Simulation summary

compound	symmetry	functional	result
KCoC4O4	C2/c, monoclinic	r2SCAN	hole mass (along b) 8.9 m_e; hole mass (at 22° from [101]) 40 m_e
Na2CdPd2O6	C2/m	r2SCAN	hole mass (along b) 2.3 m_e; hole mass (at 14° from [10−1]) 2.4 m_e; hole mass (at 10° from [101]) 8.4 m_e
MgZn2(AsO4)2	P21/c, monoclinic	r2SCAN	hole mass (along b) 2.6 m_e; hole mass (at 14° from [10−1]) 5.4 m_e; hole mass (at 18° from [101]) 14 m_e
HgAu2S2	C2/m, monoclinic	r2SCAN+rVV10	hole mass (at 3° from a) 0.41 m_e; hole mass (along b) 0.88 m_e; hole mass (at 3° from the normal to the ab plane) 4.4 m_e
SnP2S6	R3, rhombohedral	r2SCAN+rVV10	hole mass (in the ab plane) 0.79 m_e
YTiF7	P21/c, monoclinic	r2SCAN	hole mass (along b) 9.1 m_e
C16H14N4S2	Pc, monoclinic	r2SCAN+rVV10	hole mass (along b) 2.1 m_e; hole mass (at 7° from a) 36 m_e
RbZn2(BO3)Br2	R32, rhombohedral	r2SCAN	hole mass (in the ab plane) 1.7 m_e